Crystal  Symmetry  Case  Method  Remark  Result  lab value
CaEu2Zn2Ga  I4mm  -  GGA-PBEsol  -  density of states within about 0.4 eV of the Fermi level 1.970 states/eV per atom; spin polarisation near the Fermi level 69.26 %; shear modulus (Hill average) 26.07 GPa; Young's modulus (Hill average) 64.58 GPa; highest zone-centre vibration of the computed cell 177.8 cm⁻¹; largest spin moment on one atom 6.804 μB  -
ordered In0.25Ga0.75N  R3m, No. 160  -  r²SCAN  -  volume 12.4 Å³ per atom  -
Lu3Ru2In  P4/mmm  -  r²SCAN+SOC  -  density of states within about 0.4 eV of the Fermi level 0.452 states/eV per atom  -
HfO2 (hafnia)  Pmn21, No. 31  -  HSE  doubtful: it includes the strain energy of another functional's geometry  formation energy -3.71 eV per atom  HfO2 (phase not stated): formation enthalpy -1145 kJ/mol (298 K)
TlCu3SeS  C2/m, No. 12  -  GGA-PBEsol  doubtful: the cell and its end members may not have kept one structure  energy of mixing from TlCu3Se2 and TlCu3S2 in the C2/m structure 5.853 meV/atom  -
Fr2RhF5  P4/mmm, No. 123  -3% (001) biaxial strain, out-of-plane dimension fixed  HSE  -  computed smallest direct gap 2.600 eV; largest spin moment on one atom 0.001 μB  -
Hf4Pt4ZnHg3  P-1, No. 2  -  MACE-MPA-0 (machine-learned potential)  doubtful: it relaxed to a cell whose proportions differ from the given one's by over 8%  bulk modulus 120 GPa  -
ZnGa2SnO6  P-3m1, No. 164  -  r²SCAN+D3(BJ)  -  volume 11.6 Å³ per atom  -
Mg2CdZn3O6  P3m1, No. 156  +1.6% (10-10) biaxial strain, out-of-plane dimension fixed  r²SCAN  -  computed smallest direct gap 1.769 eV  -
hcp Au  P63/mmc  -1% uniaxial strain along [11-20]  r²SCAN  -  density of states within about 0.2 eV of the Fermi level 0.277 states/eV per atom; mean Fermi velocity 14.04 10⁵ m/s  -
ferroselite (iron diselenide)  -  under 4 GPa pressure  GLLB-SC  -  computed smallest direct gap 1.594 eV  -
CoGa2Se4  I-42m, No. 121  -  PET-OMat-S (machine-learned potential)  -  shear modulus (Hill average) 22.32 GPa; Young's modulus (Hill average) 56.28 GPa; highest zone-centre vibration of the computed cell 265.0 cm⁻¹; Poisson's ratio (Hill average) 0.261; longitudinal speed of sound in a polycrystal 3.731 km/s; transverse speed of sound in a polycrystal 2.122 km/s  -
NaScRuH6  F-43m, No. 216  -  GGA-PBEsol  -  hole mass (harmonic mean over directions) 5.338 m_e; shear modulus (Hill average) 52.03 GPa; Young's modulus (Hill average) 127.6 GPa; elastic constant C11 151.7 GPa; elastic constant C12 40.72 GPa  -
Ga2AlP2Sb  P3m1, No. 156  under 6 GPa pressure  HLE17  -  computed band gap 0.31 eV  -
SrPb3Se4  Cmmm, No. 65  -  GGA-PBEsol  -  computed band gap 0.57 eV  -
Zn3CdAl2P2N8  P1, No. 1  -  GGA-PBEsol  -  formation energy -0.67 eV per atom  -
ordered Cd0.75Zn0.25Se  P3m1, No. 156  -  HISS  -  computed band gap 2.04 eV  -
In2Al2NP3  Pmm2, No. 25  ε_[010] = -3%, uniaxial  HSE  -  lattice constant a 3.877 Å; lattice constant b 7.432 Å; lattice constant c 5.440 Å; density 4.137 g/cm³; mean distance to the nearest neighbour 2.195 Å; shortest distance from P to its first shell of neighbours 2.356 Å  -
γ-TaNO  -  +2.4% (100) biaxial strain, out-of-plane dimension fixed  r²SCAN+SOC  -  energy relative to the unstrained cell 25.53 meV/atom; mean in-plane stress, positive in tension 11.99 GPa  -
Ra2ZnWO6  Fm-3m  -  HISS  without LO-TO splitting  highest zone-center phonon frequency 837 cm⁻¹  -
Ca2RhNiGe2  P-4m2, No. 115  -  HSE  -  formation energy -0.64 eV per atom  -
Ti5Pt3  P-4m2  -  PET-MAD-S 1.6 (machine-learned potential)  -  volume 15.6 Å³ per atom  -
Zr2CrAu  Fm-3m  on the lattice of Zr2MoAu  SCAN  -  net magnetic moment 0.57 μB per atom  -
HfZr2S3Se3  P3m1  -  TASK  -  mean electron effective mass 0.68 electron masses  -